Calculated properties

[TASK on r2SCAN geometries] heavily doped InGaZnO4 (R3m) in which 3.1×10²¹ lutetium atoms per cm³ replace 25% of the gallium atoms, layered Ga/Zn ordering, periodically repeated neutral impurities, r2SCAN lattice of the pure host crystal, spin-orbit coupling not included (remark: not checked against measurements): free-carrier-to-dopant ratio n_free/N_dop (carriers in host bands) = 0.00